Simulation summary

α-cristobalite SiO2(101) with 4.9 F per nm², recoil ejection of SiF from the surface, kick 50° from the outward normal at a random open azimuth to the group SiF as a whole, which has 3 Si-O bonds to the surface and whose Si lies 1.45 Å below the highest atom, 1.63 nm² cell at 0 K, one trajectory after a recoil of 29.55 eV | r2SCAN molecular dynamics | Δz(SiF, t = 90.76 fs) 3.51 Å